formula & space group & functional & volume [Å³ per atom] \\
\hline
cubic Hf3 O12 Te2 & Ia$\bar{3}$d & DFT (r2SCAN) & 11.6 \\
Cs2CaMgCl6 & Fm-3m & r2SCAN+rVV10 & 28.0 \\